1. 4H-SiC, vanadium substitutional on silicon, -1 charge state with 2 unpaired electrons, at the Si k site of the 4H polytype: HSE06 (partly with r²SCAN force constants) + T-matrix (remark: not checked against measurements; the defect's scattering is probably a little low; a weak resonance can come from the cell's size; leaves out scattering by the defect's spin or reorientation; from a small supercell, whose images affect the defect strongly) resonance frequency for phonon scattering 5.3 THz